First-principles data

1. TiGe2/BAs(110): DFT-r2SCAN interfacial energy 0.942 J m-2
2. Pt2Ge on Si(001): DFT-r2SCAN interfacial energy -0.794 J m-2
3. TiGe2/InAlP2(001): DFT-r2SCAN interfacial energy 0.726 J m-2
4. CaSi/Ge(100): DFT-r2SCAN interfacial energy -0.0165 J m-2
5. PtSi on AlP(001): DFT-r2SCAN interfacial energy 0.650 J m-2
6. In on GaSb(110): DFT-r2SCAN interfacial energy 0.233 J m-2
7. Au/BP(110): DFT-r2SCAN interfacial energy 1.49 J m-2
8. ZrGe2 on Si(001): DFT-r2SCAN interfacial energy 0.498 J m-2
9. Sb on AlSb(001): DFT-r2SCAN interfacial energy 0.610 J m-2
10. WSi2 on BAs(001): DFT-r2SCAN interfacial energy 1.45 J m-2
11. NbSi2/InAs(110): DFT-r2SCAN interfacial energy 1.56 J m-2
12. Tm on ZnTe(110): DFT-r2SCAN interfacial energy -2.15 J m-2
13. Zr on AlSb(110): DFT-r2SCAN interfacial energy -0.191 J m-2
14. TaC/InAlAs2(001): DFT-r2SCAN interfacial energy 1.32 J m-2
15. Ag on SiGe(110): DFT-r2SCAN interfacial energy 0.878 J m-2
16. Ag/Nb metal–metal heterointerface: DFT-r2SCAN interfacial energy 0.723 J m-2, work of separation W_sep 2.40 J m-2
17. Ir/InAlP2(001): DFT-r2SCAN interfacial energy 0.629 J m-2
18. NbSi2/SiGe(100): DFT-r2SCAN interfacial energy 1.56 J m-2
19. TiN/InP(100): DFT-r2SCAN interfacial energy 1.42 J m-2
20. Pt2Ge/Ge(111): DFT-r2SCAN interfacial energy 0.0345 J m-2
21. CoSi2 on InGaP2(001): DFT-r2SCAN interfacial energy 1.32 J m-2
22. NiAs/InP(100): DFT-r2SCAN interfacial energy 0.860 J m-2
23. CoAl on AlP(110): DFT-r2SCAN interfacial energy 1.49 J m-2
24. TaSi2 on Si(110): DFT-r2SCAN interfacial energy 1.58 J m-2
25. In/GaAs(100): DFT-r2SCAN interfacial energy 0.284 J m-2
26. Ca5Si3/Si(110): DFT-r2SCAN interfacial energy 0.565 J m-2
27. NiGa/Si(100): DFT-r2SCAN interfacial energy 0.524 J m-2
28. Sb/GaP(100): DFT-r2SCAN interfacial energy 0.756 J m-2
29. NiSi2/CdSe(0001): DFT-r2SCAN interfacial energy 0.970 J m-2
30. Cd on InAlAs2(110): DFT-r2SCAN interfacial energy 0.464 J m-2
31. Zr/AlAs(110): DFT-r2SCAN interfacial energy -0.611 J m-2
32. V5Si3 on SiGe(001): DFT-r2SCAN interfacial energy 1.71 J m-2